First-principles data

We ran r2SCAN + harmonic transition-state theory on a Ge dangling bond backed by two O and one Ge near the GeO2/Ge(001) interface (model 2) (1.1 Å into the amorphous GeO2 from interface 1, total charge 0, reaction: Ge• + NH3 → Ge-NH2 + H) (remark: one path at one site in one model; the bonds that change differ from those named; the released atom ends up bonded, not free; a carrier stays in the bands, so the reacting atoms have another charge; only H's modes are counted; no tunnelling; not checked against measurements) and found that its KIE (kH/kD) of the forward reaction at 125 °C is 4.0, its KIE (kH/kD) of the forward reaction at 400 °C is 2.4, its kinetic isotope effect on the reverse rate constant, kH/kD, at 125 °C is 3.1 and its kinetic isotope effect on the reverse rate constant, kH/kD, at 400 °C is 2.1.

We ran r2SCAN + harmonic transition-state theory on a Ga dangling bond (backed by three As) near the interface of Al2O3 on In0.5Ga0.5As(110) (0.8 Å into the In0.5Ga0.5As from interface 2, the lower (110) face of In0.5Ga0.5As against Al2O3, total charge 0, reaction: Ga-H → H in one of that atom's back bonds) (remark: one path at one site in one model; the bonds that change differ from those named; only H's modes are counted; no tunnelling; not checked against measurements) and found that its KIE (kH/kD) of the forward reaction at 125 °C is 1.8, its KIE (kH/kD) of the forward reaction at 400 °C is 1.6, its kinetic isotope effect on the reverse rate constant, kH/kD, at 125 °C is 2.0 and its kinetic isotope effect on the reverse rate constant, kH/kD, at 400 °C is 1.7.

When an undercoordinated In with one dangling bond, two bonds to P and one to O near the interface of Al2O3-capped, In-terminated InP(001) (0.4 Å into the InP from interface 2, the lower cation-terminated (001) face of InP against Al2O3, total charge +1, reaction: In-H + H on an anion → bare In + H2) is calculated with r2SCAN + harmonic transition-state theory (remark: one path at one site in one model; only H's modes are counted; no tunnelling; not checked against measurements), the KIE (kH/kD) of the forward reaction at 125 °C is 1.9, the KIE (kH/kD) of the forward reaction at 400 °C is 1.6, the kinetic isotope effect on the reverse rate constant, kH/kD, at 125 °C is 1.8 and the kinetic isotope effect on the reverse rate constant, kH/kD, at 400 °C is 1.8.

We ran r2SCAN + harmonic transition-state theory on a regular O atom near the interface of SiO2 on Si0.5Ge0.5(001) strained to Si (0.5 Å into the amorphous SiO2 from interface 2, total charge +1, reaction: H in a bond of the channel → H on the interface's O) (remark: one path at one site in one model; more than one step, with one saddle converged; only H's modes are counted; no tunnelling; not checked against measurements) and found that its KIE (kH/kD) of the forward reaction at 125 °C is 2.4, its KIE (kH/kD) of the forward reaction at 400 °C is 1.8, its kinetic isotope effect on the reverse rate constant, kH/kD, at 125 °C is 5.1 and its kinetic isotope effect on the reverse rate constant, kH/kD, at 400 °C is 2.6.